r2SCAN+rVV10 with HSE06 band edges predicts that a hexagonal MnTe(101̄2)/rhombohedral AlF₃(0001) heterostructure has a valence offset (film less substrate) of 7.80 eV and a conduction offset (film less substrate) of -1.88 eV.
r2SCAN+rVV10 predicts that δ-TaNi₃(100) on fcc Cu(111) has a work of separation of 4.35 J/m², a shortest distance across of 2.50 Å and a contact potential of 0.02 eV.
r2SCAN+rVV10 with HSE06 band edges gives the rutile-type IrO₂(100)/orthorhombic MoO₃(100) contact (remark: this method failed a lab check: a barrier's change between two metals on one substrate) an electron barrier of 0.76 eV and a hole barrier of 2.44 eV.
r2SCAN+rVV10 predicts that rhombohedral CaCN₂(011̄2) on cubic SiC₂N₄(110) has a work of separation of 0.76 J/m², a shortest distance across of 1.73 Å and an interface dipole of -0.79 eV.
DFT (r2SCAN) gives the PdSn₃/SiGe(110) contact an interface energy of 0.63 J/m².
r2SCAN+rVV10 with HSE06 band edges gives the hexagonal NbN(101̄0)/rhombohedral LiRhO₂(101̄4) contact (remark: this method failed a lab check: a barrier's change between two metals on one substrate) an electron barrier of 2.16 eV and a hole barrier of 1.22 eV.
r2SCAN+rVV10 predicts that tetragonal Sn(100) on cubic CeO₂(111) has a shortest distance across of 2.15 Å and an interface dipole of -0.24 eV.
r2SCAN+rVV10 with HSE06 band edges gives the cubic YZn(100)/tetragonal ZnP₂(001) contact (remark: this method failed a lab check: a barrier's change between two metals on one substrate) an electron barrier of 0.49 eV and a hole barrier of 1.63 eV.
r2SCAN with HSE06 band edges gives largely disordered BaW on amorphous ZrO2 with 4.5 O/nm² between them (remark: a learned potential made the glass; doubtful) a hole barrier of 4.393 eV.
r2SCAN+rVV10 gives Fe(110) deposited on X1 oxyorthosilicate-structured La₂SiO₅(1̄01) (remark: this method failed a lab check: a work of adhesion's change between two substrates) a work of separation of 1.29 J/m², a work of adhesion (at most twice the metal's surface energy) of 1.29 J/m² and a contact angle of 123 degrees.
r2SCAN+rVV10 gives tetragonal MoO₂(100) on MgCu2-type NdPt₂(111) a work of separation of 2.93 J/m², a shortest distance across of 2.27 Å and a contact potential of 2.53 eV.
DFT (r2SCAN) gives Sb in place of Ge or Si at the interface of Ge on Si(111) (1.95×10¹⁴ per cm²) an energy relative to the main interface site (in place of Ge, in the interior of Ge) of 0.24 eV.
r2SCAN+rVV10 predicts that P-421c Pd4Se(001) on I4/mmm TaNi2(110) has a work of separation of 4.21 J/m², a shortest distance across of 2.44 Å and a contact potential of -0.10 eV.
r2SCAN+rVV10 gives Pnma MoGe2(100) on P63/mmc Ti2AlN(0001) a work of separation of 4.21 J/m², a shortest distance across of 2.37 Å and a contact potential of -0.01 eV.
r2SCAN+rVV10 gives P4/mbm Mo3B2(100) on P63/mmc Ti2AlC(0001) a work of separation of 4.89 J/m², a shortest distance across of 2.12 Å and a contact potential of -0.18 eV.
r2SCAN with HSE06 band edges gives the Hf₃Si₂/GaP(001) contact (remark: this method failed a lab check: a barrier's change between two contacts on one III–V crystal; this method failed a lab check: a barrier's change between two nitrides or other such compounds on Si or Ge) an electron barrier of 1.19 eV and a hole barrier of 1.04 eV.
HSE06 + SOC predicts that MgSe/Hg0.25Cd0.75S0.875Te0.125 on InP(001) has an electron barrier from the first layer into the second of -1.491 eV, a hole barrier from the first layer into the second of -0.824 eV, a theoretical first layer's gap of 3.524 eV and a theoretical second layer's gap of 1.208 eV.
r2SCAN+rVV10 predicts that hexagonal Zr(0001) on trigonal Ge₂Sb₂Te₅(0001) has a shortest distance across of 2.76 Å and an interface dipole of 0.02 eV.
r2SCAN+rVV10 predicts that trigonal Ta₂C(011̄1) on orthorhombic Ba₃P₄(110) has a shortest distance across of 2.45 Å and an interface dipole of 2.68 eV.
r2SCAN+rVV10 predicts that Fd-3m LaRu2(100) on P63mc GaN(11-20) has a shortest distance across of 1.95 Å and an interface dipole of -1.48 eV.
HSE06 + SOC predicts that In0.8125Al0.1875Sb/InAs0.125P0.125Sb0.75 on In0.8125Al0.1875Sb(001) (remark: a layer has next to no gap) has an electron barrier from the first layer into the second of -0.463 eV, a hole barrier from the first layer into the second of -0.015 eV, a theoretical first layer's gap of 0.423 eV and a theoretical second layer's gap of -0.055 eV.
r2SCAN+rVV10 predicts that monoclinic Pt₅Se₄(001) on monoclinic Y₂Si₂O₇(010) (remark: this method failed a lab check: work of separation) has a work of separation of 0.64 J/m².
r2SCAN+rVV10 gives cubic TaC(100) on cubic AlP(110) (remark: this method failed a lab check: work of separation) a work of separation of 1.02 J/m².
DFT (r2SCAN) gives amorphous Hf0.6Ta0.4O1.6N0.4 on 4H-SiC (remark: a learned potential made the glass) an insulator density of 8.749 g/cm³ and an insulator's optical permittivity of 4.811.